First-principles data

At the r2SCAN+U level, Li₂NiMn₂O₆ (space group Cmce) shows a max. atomic-sphere spin moment ms of 2.62 Bohr magnetons, a mean spin-splitting energy over the uppermost 1 eV of the occupied bands of 0.004 eV, an average spin splitting within 1 eV above the conduction band minimum of 0.003 eV and an altermagnetic stabilisation energy, min E_other − min EAM of 0.0 meV per magnetic atom. At the DFT-r2SCAN level, Hf₂VZn (space group P4/mmm) shows a 400–700 nm absorption cross section per volume of a sphere in water in the small-particle limit of 12 μm²/μm³ and a 700–1350 nm absorption cross section per volume of a sphere in water in the small-particle limit of 5.5 μm²/μm³.